Simulation summary

[r²SCAN] TiNi6Zn3 (P21/m): resistivity times mean free path along worst axis = 31.2 ×10⁻¹⁶ Ω m²